{"formula": "underdense amorphous InGaZnO4 of density 5.53 g/cm³", "case": "O atom (bonded to 2 In, 1 Ga and 1 Zn; 3.53 Å from the defect) at interstitial H (charge -1; as H on metal; nearest metals Zn at 1.6 Å, Zn at 1.7 Å, In at 3.2 Å, In at 3.4 Å and Zn at 3.4 Å)", "xc": "r2SCAN", "remark": "not checked against measurements; a learned potential made the glass; usually not the lowest form at this charge; without the cell's charged background, about 0.2 eV higher per unit of positive charge; with the core hole its sign may differ", "initial-state oxygen 1s core-electron binding energy minus its mean value in the film without defects [eV]": 0.16, "defect-induced initial-state shift in the O 1s binding energy of the same atom [eV]": -0.02}